When cubic Laves phase Au₂Bi is calculated with PBE+D3 (remark: doubtful), the average DOS within approximately ±0.4 eV of the Fermi level is 0.228 states/eV per atom.